Formula & Space group & System & Theory & Remark & Surface energy [J/m2] & experimental value \\
\hline
(1 0 0)-oriented LaNiCuAl2 surface & P4/nmm & 10.6 Å film & PBEsol & - & 1.40 & - \\
(11-20)-oriented RaPbTeO6 surface & P312 & 5.5 Å film & GAM & doubtful: it includes the strain energy of another functional's geometry & 0.67 & - \\
(10-11)-oriented BaZn2Bi2 surface & P-3m1 & 7.2 Å film & r2SCAN & - & 0.25 & - \\
(0 0 1)-oriented CsF2 surface & I4/mmm & 14.2 Å film & r2SCAN & - & 0.10 & - \\
RbRuF6 & R-3m & (11-20) surface, 7.8 Å film & r2SCAN & - & 0.11 & - \\
Cu2GeS3 & Imm2 & (010) surface, 16.5 Å film & PET-OMat-S (machine-learned potential) & - & 0.28 & - \\
(0 0 1)-oriented Ag2Cu3 surface & I4/mmm & 8.7 Å film & vdW-DF-cx & doubtful: it includes the strain energy of another functional's geometry & 1.33 & - \\
(1 0 1)-oriented Cu2PSe4 surface & I-42m & 9.7 Å film & LDA & doubtful: it includes the strain energy of another functional's geometry & 0.39 & - \\
(11-20)-oriented In4AlN3P2 surface & R3m & 3.7 Å film & PBEsol & - & 0.44 & - \\
(0 0 1)-oriented Ti2NbIn surface & Cmcm & 7.1 Å film & r2SCAN+SOC & doubtful: it includes the strain energy of another functional's geometry & 1.96 & - \\
(11-20)-oriented Mo4GaGeC2 surface & P-6m2 & 7.7 Å film & LDA & doubtful: it includes the strain energy of another functional's geometry & 2.57 & - \\
(1 0 0)-oriented RuRh2Pt surface & I-4m2 & 5.7 Å film & r2SCAN & - & 2.65 & - \\
(1 0 0)-oriented CaAu2In2 surface & I4/mmm & 6.5 Å film & PET-OMat-S (machine-learned potential) & - & 0.55 & - \\
(11-20)-oriented Mg2Pd3Sn3 surface & P6_3/mcm & 7.9 Å film & SevenNet-0 (machine-learned potential) & - & 0.97 & - \\
(11-20)-oriented Pt2Al3 surface & P-3m1 & 8.4 Å film & r2SCAN+rVV10 & doubtful: it includes the strain energy of another functional's geometry & 1.77 & - \\
(1 0 0)-oriented Cs2AgBiCl6 surface & I4/m & 15.1 Å film & HSE06 & doubtful: it includes the strain energy of another functional's geometry & 0.20 & - \\
(1 1 1)-oriented Co surface & Fm-3m & 10.0 Å film & PBEsol & - & 2.47 & Co (Fm-3m): mean surface energy 1.95 J/m² (solid at melting point) \\
(0 1 0)-oriented Sc3Hf2ZrN6 surface & C2/m & 14.3 Å film & HSE06 & doubtful: it includes the strain energy of another functional's geometry & 3.15 & - \\
(0 0 1)-oriented MgZr2N3 surface & Pnma & 4.8 Å film & HSE06 & doubtful: it includes the strain energy of another functional's geometry & 2.86 & - \\
Co6Cu & C2/m & (001) surface, 7.3 Å film & r2SCAN & - & 2.72 & - \\
(1 0 1)-oriented Sc4WRu5 surface & P4/mmm & 12.3 Å film & r2SCAN & - & 2.44 & - \\
(1 0 0)-oriented Fe3RhPd2 surface & Cmmm & 3.8 Å film & PBEsol & - & 2.23 & - \\
(0 1 0)-oriented W3Mo2Ni surface & Amm2 & 6.4 Å film & PET-OMat-S (machine-learned potential) & - & 2.97 & - \\
(1 1 0)-oriented Ti2Ag5 surface & I4/mmm & 10.2 Å film & SevenNet-0 (machine-learned potential) & - & 1.08 & - \\
SrCa8Bi6 & R-3 & (10-11) surface, 14.8 Å film & r2SCAN & doubtful: it includes the strain energy of another functional's geometry & 0.63 & - \\
(1 0 1)-oriented Fe2CoB2 surface & P4/mbm & 7.6 Å film & BEEF-vdW & doubtful: it includes the strain energy of another functional's geometry & 2.94 & - \\
(1 1 0)-oriented HfH2Se2 surface & C2/m & 13.2 Å film & mBEEF & doubtful: it includes the strain energy of another functional's geometry & 0.30 & - \\
(0 1 0)-oriented ZrTi2GeO8 surface & Cmm2 & 9.9 Å film & r2SCAN & - & 1.04 & - \\
Ti3GaN & P4/mbm & (100) surface, 5.7 Å film & PET-OMat-S (machine-learned potential) & - & 1.92 & - \\
(0 1 0)-oriented TeO2 surface & Fdd2 & 10.6 Å film & HSE06 & - & 0.42 & - \\
(1 0 0)-oriented Sr2Cu2CoO2Se2 surface & I4/mmm & 5.8 Å film & r2SCAN & doubtful: it includes the strain energy of another functional's geometry & 0.84 & - \\
(0 1 0)-oriented LaAs2 surface & P2_1/c & 3.4 Å film & PET-MAD-S 1.6+D3(BJ) (machine-learned potential) & - & 0.91 & - \\